First-principles data

crystal, symmetry, case, method, volume [Å3/atom]
SnSi2CGe2, P3m1, -, DFT-PBE, 20.0
LaAgO3, Pm-3m, P = 10 GPa, DFT-PBE, 13.1
VWN2Se2, P4/mmm, +1.5% isotropic strain within the (001) plane, PBE+D3(BJ), 14.4
Sr2ZrNbO6, P4/mmm, -, DFT-PBEsol, 13.5
SbVSe4, P-6m2, -, PBE+D3(BJ), 22.3
Pd2Au, P63/mmc, P = 6 GPa, EAM (force field), 15.3
In2AlNAs2, I-4m2, -, PET-MAD-S 1.6 (machine-learned potential), 21.8
RuCu3, P4/mmm, -, DFT-PBEsol, 12.0